gas-phase reaction La(OH)3 → La(OH)2 + OH
functional: a collision-limit estimate on ωB97M-V//PBE0-D3(BJ)
remark: not checked against measurements
log10 of an upper bound on the high-pressure rate constant in s⁻¹ (200 °C): -39.3
log10 of an upper bound on the high-pressure rate constant in s⁻¹ (300 °C): -29.4
log10 of an upper bound on the high-pressure rate constant in s⁻¹ (400 °C): -22.5

amorphous In-Ga-Zn-O (In:Ga:Zn = 1:4:1), O vacancy (charge +1; the missing O was bonded to 1 In, 1 Ga and 1 Zn; nearest metals In at 2.0 Å, Ga at 2.1 Å, Zn at 2.2 Å, Ga at 3.3 Å and Ga at 3.7 Å)
functional: HSE06 on r2SCAN geometries
remark: not checked against measurements; a learned potential made the glass; this form is never the stable one in HSE06
standard deviation of the whole ESR pattern from In, Ga and H hyperfine splittings: 458.8 mT
standard deviation of the whole ESR pattern from In, Ga and H hyperfine splittings (without the nucleus that adds most): 7.0 mT
participation ratio of the spin (as a share of a cell of about 170 atoms): 0.030

CaF2-type CoSi₂, Mg atom occupying a Co lattice site
functional: RPBE
remark: not checked against measurements
relaxation volume: 15.8 Å³
slope of the formation energy with tensile biaxial strain in the (001) plane: -126 meV/%
slope of the formation energy with tensile strain under uniaxial stress along [100]: -39 meV/%

α-phase Al₂O₃(0001) surface after hydroxylation, with an areal density of bridging OH of 15.3 nm⁻², reaction O-H* + Ru(EtCp)2 → O-Ru(EtCp)* + EtCpH (first ligand exchange), surface cell area 1.37 nm²
functional: HSE06-D3(BJ)//r2SCAN+rVV10
remark: r2SCAN+rVV10 missed its lab check on barriers
activation barrier (from the adsorbed state): 3.91 eV
transition-state energy (relative to the separated reactants): 2.74 eV
reverse barrier (from the adsorbed products): 0.58 eV